Calculations on Ti(cyclo[CCHCHCHCH])(CH3)2Cp adsorbed on N/Ti-terminated TiN(100) with optB88-vdW//rev-vdW-DF2 (remark: the same calculation in rev-vdW-DF2 missed its lab check) yield a formation energy relative to Ti(s), CH₄(g) and H₂(g) of 10.29 eV.

Calculations on CCO adsorbed on Mo(321) with optB88-vdW//rev-vdW-DF2 (remark: the same calculation in rev-vdW-DF2 missed its lab check) yield a ΔE_form with CH₄, H₂O and H₂ gases as the energy reference of 1.51 eV.

Calculations on NH₂ adsorbed on Rh(111) with a precoverage of 2.0 CH₂CHCH₂ nm⁻² (1.01 nm² of surface per periodic cell) with r²SCAN+rVV10//rev-vdW-DF2 (remark: the same calculation in rev-vdW-DF2 missed its lab check on clean surfaces; the slab's lower magnetic state isn't used) yield a ΔE_form (ref. NH₃(g) and H₂(g)) of -0.48 eV and a change in adsorption energy relative to the clean surface (positive = weaker binding) of 0.09 eV.

With r²SCAN+rVV10//rev-vdW-DF2, we obtain for Al(CH2CHCH2)I adsorbed on Al/Co-terminated CoAl(110) (remark: the same calculation in rev-vdW-DF2 missed its lab check; the slab's lower magnetic state isn't used) a formation energy referenced to solid Al and gas-phase CH₄, HI and H₂ of -0.48 eV.

With rev-vdW-DF2, we obtain for a cyclo[CH(SiCl₂)CHCHCHCH] adsorbate on C54-structured TiSi₂(111) with Si termination (remark: this method missed its lab check) a formation energy referenced to gas-phase HCl, SiH₄, CH₄ and H₂ of 3.22 eV.

With DFT (r2SCAN), we obtain for the interstitial N₂ molecule in In₂O₃ (amorphous) (mean of sites neighboring voids, ε_F at the CBM, chemical potential set by N₂ gas) (remark: a learned potential made the glass; not checked against measurements; without dispersion) a formation energy in charge state 0 of 1.11 eV.

With r²SCAN+rVV10//rev-vdW-DF2, we obtain for SiCl/CoSi₂(111) (Si-terminated, Si precoverage 16.1 nm⁻²) (1.12 nm² of surface per periodic cell) (remark: the same calculation in rev-vdW-DF2 missed its lab check on clean surfaces) a ΔE_form with SiH₄, HCl and H₂ gases as the energy reference of -1.00 eV and a change in adsorption energy relative to the clean surface (positive = weaker binding) of 0.79 eV.

With r²SCAN+rVV10//rev-vdW-DF2, we obtain for Ta(NH₃)Br₂ adsorbed on the N termination of epsilon-TaN(101̄1) (remark: the same calculation in rev-vdW-DF2 missed its lab check; some starts fell apart, so it may be short-lived) a formation energy referenced to solid Ta and gas-phase HBr, NH₃ and H₂ of -5.38 eV.